Calculated properties

Al₅O₁₂Y₃ garnet, boron substituting for yttrium | DD-RSH-CAM | nearest-neighbour B–O distance, charge state 0 1.37 Å | B off-site displacement, q = 0 1.59 Å | nearest-neighbour B–O distance, charge state -2 1.40 Å | B off-site displacement, q = -2 1.61 Å
clean (010)-oriented NiSi surface (Pnma convention, b shorter than a and c), surface Ni atom (bonded to 4 Si, and to C of the adsorbate; 0.3 Å above the adsorbate-free surface's top heavy atom; one of 2 alike) beside intact adsorbed W(CO)6, coverage 0.89 × 10¹⁴ cm⁻² | r²SCAN on r²SCAN+rVV10 geometries (remark: the thin slab distorts; the surface is metastable, as it has a lower form; a bond of the surface opens) | Q_Bader of Ni (ground state) -0.18 e | final-state partial charge on Ni from Bader analysis, including the charge of the core hole 0.11 e | initial-state ΔBE(Ni 2p3/2) range across like atoms (max − min) 0.32 eV
CH₃N(ads) → CH₂N(ads) + H(ads) on the Ni(111) surface | r²SCAN+rVV10//rev-vdW-DF2 (remark: the same calculation in rev-vdW-DF2 missed its lab check) | intrinsic activation energy of the surface step, from the adsorbed reactant 0.75 eV
the aqueous cleavage of the Si-Si bond of SiH2(OH)-SiH2PH2 (a cluster model of phosphorus-doped silicon) by HF, 3 further explicit waters, etchant at 1 mol/L, associative path | ωB97M-V/SMD//B3LYP-D4 (remark: this method missed its lab check) | gas-phase electronic contribution to the activation free energy at 25 °C 44.0 kJ/mol | implicit-solvent correction to the activation free energy at 25 °C -16.6 kJ/mol | zero-point correction to the Gibbs free energy barrier at 25 °C 7.2 kJ/mol | ΔH‡_thermal (25 °C, excl. ZPE) -0.4 kJ/mol | activation entropy term −TΔS‡ at 25 °C 48.9 kJ/mol
NTi [#225], chlorine interstitial, lowest-energy site, Cl kicks out N and occupies its site, Cl coordinated by 6 Ti and 6 N, host N displaced off-lattice, Cl referenced to HCl with H₂ as by-product | DFT-r2SCAN (remark: not checked against measurements; the small cell strains the interstitial, raising its energy) | heat of solution without zero-point correction 9.41 eV | ZPE-corrected solution energy 9.43 eV
amorphous multicomponent oxide with In, Ga and Zn cations in a mole ratio of 4:2:3, O atom (neighbours Zn at 1.89 Å (which has 4 O), In at 2.07 Å (4 O), In at 2.15 Å (6 O); 2.56 Å from the defect) at interstitial H (charge -1; as H on metal; nearest metals In at 1.8 Å, In at 2.0 Å, Ga at 2.8 Å, Zn at 3.3 Å and Zn at 3.4 Å) | HSE06 ΔSCF on r²SCAN geometries (remark: not checked against measurements; a learned potential made the glass; usually not the lowest form at this charge; includes a lasting rearrangement of the glass; without the cell's charged background, about 0.2 eV higher per unit of positive charge) | O 1s XPS binding energy shift vs. the mean over O atoms in the defect-free film -0.44 eV
bare (0001)-oriented Ru, band of the Mo-Cl stretch of Cl bonded to Mo (mixed with the Ru-O stretch of O bonded to Mo and Ru; one mode per cell) at the reacting site after the step MoO2Cl2 → MoO2Cl* + Cl*, 1.0 nm² supercell | r²SCAN+rVV10 (remark: the product may have lower forms) | mean internuclear distance r of the bonds taking part in the stretch 2.265 Å | interatomic force constant along the bond axis, from the Cartesian Hessian 14.0 eV/Å² | relative contribution of the named vibration to the band 60 %
bare (101) surface of anatase TiO₂, ordered monolayer of the thiol C2H6S (R-SH → RS* + H*, R = ethyl, H* on a surface anion), molecular coverage 5.17 nm⁻², 2 per periodic cell | BEEF-vdW on rev-vdW-DF2 geometries (remark: not checked against measurements; protons moved, so the layer isn't quite the equation's product) | ΔE_rxn per molecule (vs uncoated surface + gas, negative if favourable) -0.49 eV
free-standing monolayer 1H-MoS₂ with a 21.8°, S-S-bonded 5-7 tilt boundary and one adsorbed Ni atom | HSE06+rVV10 on r²SCAN+rVV10 geometries (remark: the same calculation in r2SCAN+rVV10 missed its lab check) | binding energy at the most stable site, relative to the free atom (positive = bound) 5.08 eV | energy at the penetration transition state, referenced to the free atom -3.63 eV | energy relative to an adatom on the pristine sheet at its deepest site -2.78 eV | ΔETS for passing through the sheet (ref. adatom on pristine sheet) -1.32 eV
gas-phase ligand exchange Ru(Me-amd)2(CO)2 + Al(CH3)3 → Ru(Me-amd)(CH3)(CO)2 + Al(Me-amd)(CH3)2, Me-amd: N,N'-dimethylacetamidinate | transition-state theory with Eckart tunneling on r²SCAN-D4//ωB97X-D3(BJ) (remark: not checked against measurements; overstated, as the saddle lies below the reactants) | base-10 logarithm of the limiting high-pressure rate constant k∞ in cm³ molecule⁻¹ s⁻¹ at 100 °C -14.8 | base-10 logarithm of the limiting high-pressure rate constant k∞ in cm³ molecule⁻¹ s⁻¹ at 200 °C -15.2 | base-10 logarithm of the limiting high-pressure rate constant k∞ in cm³ molecule⁻¹ s⁻¹ at 300 °C -15.4 | base-10 logarithm of the limiting high-pressure rate constant k∞ in cm³ molecule⁻¹ s⁻¹ at 400 °C -15.5
amorphous indium-zinc oxide (1:1 In:Zn), O atom (bonded to 1 In and 2 Zn; 3.14 Å from the defect) at an O vacancy (charge 0; the missing O was bonded to 1 In and 3 Zn; nearest metals In at 1.7 Å, Zn at 1.7 Å, Zn at 1.7 Å, Zn at 2.6 Å and Zn at 3.3 Å) | DFT-r2SCAN (remark: not checked against measurements; a learned potential made the glass; with the core hole its sign may differ) | initial-state ΔBE(O 1s) vs. the O mean in the defect-free film -0.28 eV | initial-state O 1s core-level binding energy shift relative to the same atom in the defect-free structure -0.11 eV
surface reaction SiCl₂CH₂CHCH₂* → SiClCH₂CHCH₂* + Cl* on the Si-terminated PtSi(011) surface (axes b < a < c) | optB88-vdW//rev-vdW-DF2 (remark: not checked against measurements) | ΔEr (each adsorbed species calculated separately) -0.50 eV
gaseous Ru(MeCp)2 | ωB97X-D3(BJ) | electric dipole moment 0.61 D
electron-attachment-induced CO loss from gas-phase Co(CO)(NO) giving Co(NO)⁻ | ωB97M-V//ωB97X-D3(BJ) (remark: not checked against measurements; unsure, as CCSD(T) disagrees; spin-contaminated) | 0 K thermochemical threshold energy 0.31 eV
dipolar dissociation (DD) channel e⁻ + RuFCl₂ → F⁻ + [RuCl₂]⁺ + e⁻ (gas phase) | r²SCAN-D4//ωB97X-D3(BJ) (remark: not checked against measurements) | 0 K thermochemical threshold energy 9.84 eV
bare (111) face of copper, full inhibitor layer of trimethoxy(phenyl)silane (bound by SiPh(OMe)3 → SiC9H13O3* + ½ H2), grafting density 2.0 molecules/nm², 1.48 nm² simulation cell | r²SCAN+rVV10 (remark: the full layer is unfavourable at 200 °C and 100 Pa; this layer may not form) | mean surface-adsorbate C-Cu bond length 2.15 Å | mean surface-adsorbate O-Cu bond length 2.14 Å | mean Bader (QTAIM) charge of a molecule's largest adsorbed fragment -0.44 e | shift in the slab cell's dipole moment on inhibitor coverage, relative to the uninhibited surface (positive end towards vacuum counted as positive) 1.45 e Å
substitutional La on the W site in amorphous W₂N, averaged over sites | RPBE on r²SCAN geometries (remark: not checked against measurements; a learned potential made the glass; only 1 site gave a value; sites were chosen for an easy hop of the host's atom) | binding energy of the solute–V_W pair at neighbouring sites (positive = bound) 1.39 eV
4-atom Ag cluster on clean Ge(100), p(2×2) asymmetric-dimer reconstruction, lowest-energy structure found, unreacted with the surface | HSE06+D3(BJ)//r²SCAN+rVV10 (remark: the same calculation in r2SCAN+rVV10 missed its lab check; may include a change of the surface itself) | −E_form per atom of the adsorbed cluster, relative to isolated adatoms (positive = stable) 0.43 eV
amorphous InGaZnO₄ (a-InGaZnO₄), Ga atom (bonded to 4 O; 3.57 Å from the defect) at an O vacancy (charge +2; the missing O was bonded to 3 In and 1 Ga; nearest metals In at 2.2 Å, Ga at 2.2 Å, In at 2.4 Å, In at 2.9 Å and Zn at 3.5 Å) | DFT-r2SCAN (remark: not checked against measurements; a learned potential made the glass; without the cell's charged background, about 0.2 eV higher per unit of positive charge; with the core hole its sign may differ) | initial-state ΔBE(Ga 1s) vs. the Ga mean in the defect-free film 0.41 eV | initial-state Ga 1s core-level binding energy shift relative to the same atom in the defect-free structure 0.07 eV
gaseous CBr3I⁻, doublet, anion of: tribromoiodomethane | ωB97X-D3(BJ) | C–Br distance (center to ligand) 1.929 Å | carbon–iodine distance 2.724 Å | bromine–carbon–bromine angle 110 deg | angle Br-C-I 109 deg
an extra Sn atom in organosilicate glass (SiCOH) with CH2 as a quarter of its bridges, charge 0, mean over cells | r²SCAN+rVV10 on r²SCAN geometries (remark: not checked against measurements; the glass is a bond-switching model) | energy barrier to migrate 10 Å from the most stable site 2.32 eV
Cd-for-Sn substitution in a freestanding 1T-phase SnS₂ monolayer | rev-vdW-DF2 (remark: not checked against measurements) | formation energy when neutral (from hcp Cd and α-Sn) 1.77 eV
amorphous gallium-zinc oxide (5:1 Ga:Zn), Ga atom (bonded to 4 O at 1.82 to 1.86 Å) (the 3rd highest in coupling of 3 such), pristine, quenched model 1 | LAK on r²SCAN geometries (remark: such values missed their lab check; a learned potential made the glass) | gallium-71 quadrupolar coupling C_Q -8.0 MHz
Mo [#229], P at a vacancy trap site, nearest neighbors of P: 14 Mo | RPBE on rescaled r²SCAN geometries (remark: not checked against measurements) | binding energy of interstitial phosphorus to the vacancy excluding ZPE (positive for attraction) 6.37 eV | P–vacancy binding energy (relative to interstitial P, positive for attraction, with r2SCAN ZPE correction) 6.43 eV
reaction Ti(N(CH3)2)2(Cp)* → Ti(N(CH3)2)2* + (Cp)* on Si-terminated C54-TiSi2(111) | optB88-vdW//rev-vdW-DF2 (remark: the same calculation in rev-vdW-DF2 missed its lab check; the barrier may be too low, as DFT didn't follow the whole path; DFT didn't follow the whole path) | intrinsic activation energy of the surface step, from the adsorbed reactant 1.27 eV
OH-terminated amorphous SiO₂ (4.1 OH nm⁻²), reaction O-H* + HfCp(NMe2)3 → O-Hf(C5H5)(NMe2)2* + HNMe2 (HfCp(NMe2)3 = (cyclopentadienyl)tris(dimethylamido)hafnium) at a full inhibitor layer of bis(dimethylamino)dimethylsilane (bound by SiMe2(NMe2)2 + H* → SiC4H12N* + C2H7N; 2.1 per nm²), less one molecule per cell,, supercell area 1.45 nm², p_gas = 10 Pa | transition-state theory on optB88-vdW//r²SCAN+rVV10 (remark: not checked against measurements; one patch of a glass that a learned potential made; the reference layer relaxed to a lower form; the slab has a lower form; with estimated vibrations) | common logarithm of the net per-site reaction rate in s⁻¹ at 150 °C, competition from other reactions ignored 4.1 | common logarithm of the net per-site reaction rate in s⁻¹ at 250 °C, competition from other reactions ignored 4.1 | common logarithm of the net per-site reaction rate in s⁻¹ at 350 °C, competition from other reactions ignored 4.0
the reaction Ir(Me-amd)* + O* → Ir* + CH3NC(CH3)(O)NCH3* on Ir(111), Me-amd: N,N'-dimethylacetamidinate | optB88-vdW//rev-vdW-DF2 (remark: the same calculation in rev-vdW-DF2 missed its lab check; the saddle is only one stage's, and another may be higher; DFT didn't follow the whole path) | activation energy Ea (reference: reactants adsorbed separately) 1.57 eV
gas-phase electron-impact dissociative ionization SiCl(NH₂)₂ + e⁻ → Cl⁺ + Si(NH₂)₂ + 2e⁻ | CCSD(T)//ωB97X-D3(BJ) (remark: not checked against measurements) | 0 K thermochemical threshold energy 15.59 eV
CaGeZn [#194], r²SCAN geometry | DFT-HSE06 (remark: its Fermi surface is small, so slight doping could change this greatly) | a-axis ρ₀λ figure of merit in the constant-mean-free-path approximation 316 ×10⁻¹⁶ Ω m² | ρ₀λ product along c (constant mean free path approximation) 301 ×10⁻¹⁶ Ω m² | ρλ product (constant mean free path, from the direction-averaged conductivity) 311 ×10⁻¹⁶ Ω m²
one Cu atom adsorbed on 2% biaxially tensile-strained free-standing pristine graphene | RPBE on r²SCAN+rVV10 geometries (remark: the same calculation in r2SCAN+rVV10 missed its lab check) | binding energy at the most stable site, relative to the free atom (positive = bound) -0.04 eV | energy at the penetration transition state, referenced to the free atom 8.31 eV
monoclinic HfO₂, oxygen vacancy defect, on O bonded to 4 Hf at 2.20 Å on average, magnetization 1 μB per cell at charge +1 and 0 μB per cell at charge 0, not the lowest-energy form at charge +1 | DFT-HSE06 (remark: such barriers missed their lab check, and real ones can be far lower) | classical electron capture barrier at charge +1 from the configuration coordinate diagram 0.29 eV | nonradiative electron capture barrier in the Marcus approximation, charge state +1 before capture 0.27 eV
(33-1)/(1 1 13) asymmetric tilt interface between two fcc Rh grains in the Σ3 misorientation about [1-10] | PBEsol + Landauer transport (remark: the same calculation in r2SCAN missed its lab check) | area-specific resistance 0.308 fΩ m² | mean reflection coefficient for electrons arriving from the (33-1) grain 40.4 % | mean reflection coefficient for electrons arriving from the (1 1 13) grain 42.8 % | specific Landauer conductance (per unit area) 1.352 ×10¹⁵ S/m²